* HCOOH* → HCOO* + H* on Mo(110) precovered with 1.7 C$_{6}$H$_{6}$/nm², 1.75 nm² cell: optB88-vdW//rev-vdW-DF2 (remark: the same calculation in rev-vdW-DF2 missed its lab check on clean surfaces' barriers) activation barrier relative to the adsorbed reactant 0.59 eV, transition-state energy relative to the separately adsorbed products 1.76 eV